First-principles data

Compound	Symmetry	System	Method	Remark	Surface formation energy [J m⁻²]
Al4GaN5 (100)	I-4, #82	7.0 Å slab	DFT (PBEsol)	-	4.1
Co2Pt2Cu	Imm2	(110) surface, 8.5 Å film	SOGGA	doubtful: it includes the strain energy of another functional's geometry	2.0